First-principles data

PBE+D4 predicts that a (010) slab of gold oxide Au2O3 (space group #43) (9.6 Å thin film) has an ionization energy of 6.48 eV. r2SCAN predicts that cubic Laves phase Mg2La has a D(E) averaged from about 0.4 eV below to about 0.4 eV above EF of 0.877 states/eV per atom.